Computed values

- La₂Ni₃RhSb₄ [P4̄m2, #115]: r2SCAN meta-GGA N(EF) 0.50 per eV per atom
- CH₆CdCl₃N₃ [Pnma, #62]: r2SCAN+rVV10 energy above hull (E_hull) 24 meV per atom, energy of cohesion 3.64 eV atom⁻¹, density ρ 2.27 g cm⁻³
- Mg2Pt5ZnB2 [P4/mbm]: r2SCAN meta-GGA ε″ (interband, 0.5 eV) 64, ε″ (interband, 0.75 eV) 50, ε″ (interband, 1 eV) 33, ε″ (interband, 1.25 eV) 24, ε″ (interband, 1.5 eV) 20, ε″ (interband, 2 eV) 18
- Nb₂VB₂ [P4/mbm, #127]: r2SCAN meta-GGA (remark: metallic, and in good metals electrons carry most of the heat) ratio of bulk to shear moduli (K/G) 1.34, longitudinal speed of sound 8.38 km/s, transverse elastic wave velocity vt 5.12 km/s, Debye-averaged speed of sound 5.66 km/s, Debye temperature (ΘD) 741 K, minimum lattice thermal conductivity 2.0 W/mK